Simulation summary

DFT-r2SCAN run on hexagonal lanthanum sesquioxide, Al-on-La substitution (AlLa) finished: nearest-neighbor Al-O distance (charge state +2) = 1.76 angstrom, off-center displacement of Al (charge state +2) = 0.62 angstrom, nearest-neighbor Al-O distance (charge state 0) = 1.79 angstrom, off-center displacement of Al (charge state 0) = 0.86 angstrom, nearest-neighbor Al-O distance (charge state -1) = 1.78 angstrom, off-center displacement of Al (charge state -1) = 0.85 angstrom
DFT-HSE06 run on α-molybdic anhydride, Al-on-Mo substitution (AlMo) (remark: this charge state isn't settled) finished: nearest-neighbor Al-O distance (charge state +1) = 1.73 angstrom, off-center displacement of Al (charge state +1) = 0.94 angstrom, nearest-neighbor Al-O distance (charge state 0) = 1.82 angstrom, off-center displacement of Al (charge state 0) = 0.61 angstrom, nearest-neighbor Al-O distance (charge state -1) = 1.76 angstrom, off-center displacement of Al (charge state -1) = 0.45 angstrom